compound, symmetry, measured, theory, result
C4H6CuO6, P21/c, -, HSE06, computed direct gap Eg^dir 4.62 eV
LiVRuSi, F-43m, -, HSE06, computed direct gap Eg^dir 1.47 eV; bandgap calculated with spin–orbit coupling (SOC) 0.98 eV
Ce3AmZr4O14, R-3m, -, HSE06, computed direct gap Eg^dir 2.51 eV
Li2CdSiS4, I-4, "Li2CdSiS4 (orthorhombic, Pmn21): band gap = 3.76 eV", HSE06, computed direct gap Eg^dir 4.49 eV; bandgap calculated with spin–orbit coupling (SOC) 4.35 eV
InTi5Se8, C2/m, -, HSE06, computed direct gap Eg^dir 0.62 eV
LiBaAgGeS4, I-4, -, HSE06, computed direct gap Eg^dir 2.55 eV; bandgap calculated with spin–orbit coupling (SOC) 2.55 eV
Sr6N3HCl2, P-3m1, -, HSE06, computed direct gap Eg^dir 2.89 eV; bandgap calculated with spin–orbit coupling (SOC) 2.88 eV
Yb(OH)3, R-3, -, HSE06, computed direct gap Eg^dir 5.22 eV
Pu2Cl8F, P-1, -, HSE06, computed direct gap Eg^dir 1.94 eV
Na5AcO4, C2/m, -, HSE06, computed direct gap Eg^dir 3.53 eV; bandgap calculated with spin–orbit coupling (SOC) 3.46 eV; computed min. direct gap (incl. SOC) 3.48 eV
Sr2ScO3Br, P4/nmm, -, HSE06, computed direct gap Eg^dir 5.77 eV; bandgap calculated with spin–orbit coupling (SOC) 5.54 eV
RbCeIn2Br6, R3, -, r²SCAN+U, computed direct gap Eg^dir 2.14 eV
NaUF6, Fm-3m, -, HSE06, computed direct gap Eg^dir 4.35 eV
AcCuOsO6, P1, -, r2SCAN, computed direct gap Eg^dir 0.28 eV; bandgap calculated with spin–orbit coupling (SOC) 0.25 eV
K3Y2BiS6, C2/m, -, HSE06, computed direct gap Eg^dir 3.89 eV; bandgap calculated with spin–orbit coupling (SOC) 3.12 eV; computed min. direct gap (incl. SOC) 3.15 eV
Rb3PbCu2F9, P-3m1, -, HSE06, computed direct gap Eg^dir 2.61 eV
TlLaSeS, R3m, -, HSE06, computed direct gap Eg^dir 2.92 eV; bandgap calculated with spin–orbit coupling (SOC) 2.33 eV; computed min. direct gap (incl. SOC) 2.75 eV
Cu2MnAsO6, P1, -, HSE06, computed direct gap Eg^dir 1.20 eV
TlAcW2O8, C2/c, -, HSE06, computed direct gap Eg^dir 5.02 eV; bandgap calculated with spin–orbit coupling (SOC) 4.81 eV; computed min. direct gap (incl. SOC) 4.87 eV
KNa2SbBr6, R3, -, HSE06, computed direct gap Eg^dir 4.02 eV; bandgap calculated with spin–orbit coupling (SOC) 3.68 eV; computed min. direct gap (incl. SOC) 3.68 eV
C3H18ClLaNO13P3, Cc, -, HSE06, computed direct gap Eg^dir 7.44 eV; bandgap calculated with spin–orbit coupling (SOC) 7.28 eV
Au2InAlSe4, I-4, -, HSE06, computed direct gap Eg^dir 0.50 eV; bandgap calculated with spin–orbit coupling (SOC) 0.43 eV; computed min. direct gap (incl. SOC) 0.43 eV
BaAg2SbSe4, I222, -, HSE06, computed direct gap Eg^dir 0.20 eV
Na3ReF8, I4/mmm, -, r2SCAN, computed direct gap Eg^dir 2.45 eV; bandgap calculated with spin–orbit coupling (SOC) 2.33 eV